DFT results

DFT (r2SCAN) gives Mg3AsN (Imma) a net magnetization of 0.00 μ_B/atom.
r2SCAN+rVV10 gives Lu2HgSe4 (Fd-3m) a net magnetization of 0.00 μ_B/atom.
r2SCAN+rVV10 predicts that K2ReI2Cl4 (I4/mmm) has a net magnetization of 0.00 μ_B/atom.
HSE06+D3 predicts that SrMg2N2 (P-3m1) has a net magnetization of 0.00 μ_B/atom.
DFT (PBE) predicts that MnAl3O6 (P-1) has a net magnetization of 0.00 μ_B/atom.
r2SCAN+U predicts that Sr3LaCo2Fe2O12 (R3) has a net magnetization of 0.55 μ_B/atom.
r2SCAN+rVV10 gives K3Ru4P5 (C2/m) a net magnetization of 0.00 μ_B/atom.
DFT (PBE) predicts that Ni3ZnC (Pm-3m) has a net magnetization of 0.00 μ_B/atom.
optB86b-vdW gives TlLaF6 (P4/mmm) a net magnetization of 0.00 μ_B/atom.
DFT (r2SCAN) gives Hf2Re3Rh (P63/mmc) a net magnetization of 0.00 μ_B/atom.
r2SCAN+rVV10 predicts that RbKBe2O3 (Pnma) has a net magnetization of 0.00 μ_B/atom.
DFT (LDA) predicts that NaBF4 (Pmn21) has a net magnetization of 0.00 μ_B/atom.
r2SCAN+rVV10 gives La2Pt2Pb (P4/mbm) a net magnetization of 0.00 μ_B/atom.
r2SCAN+rVV10 predicts that SbAsS3 (Pnn2) has a net magnetization of 0.00 μ_B/atom.
r2SCAN+rVV10 predicts that CaSiO(OH)3Cl (P3) has a net magnetization of 0.00 μ_B/atom.
DFT (r2SCAN) gives Mn5RhPd2 (R-3m) a net magnetization of 1.70 μ_B/atom.